Calculated properties

compound; system; functional; remark; max(E_later − E_earlier) over all pairs of states on the reaction pathway, desorption included [eV]
dimerized Si(100)-(2×1) with one terminal Si-Cl bond per dimer atom; etch step (*Si)2(*SiCl)Si• + CCl4(g) → (*Si)2(*SiCl)SiCl + CCl3(g) (the dangling bond taking Cl from CCl4), simulation cell of 1.18 nm²; HSE06-D3(BJ)//r2SCAN+rVV10 with a ωB97M-V cluster correction; "r2SCAN+rVV10 missed its lab check on barriers; no saddle was found; semilocal DFT tends to lower or remove radicals' barriers"; 0.27
hydroxylated (101) face of α-cristobalite (SiO₂) bearing 4.9 Q³ silanols per nm²; "etch step (*CH2)(*O)2SiF + HF(g) + NH3(g) → (*CH2)(*O)SiF2 + *OH + NH3(g) (HF breaking the Si-O back bond, with NH3 as the proton's relay; CH2 in place of one of the site's O neighbours), simulation cell of 1.63 nm²"; HSE06-D3(BJ)//r2SCAN+rVV10 with a ωB97M-V cluster correction; "r2SCAN+rVV10 missed its lab check on barriers; a better way to the gas may need less; a lower adsorbed state, with the proton already passed, may exist"; 1.59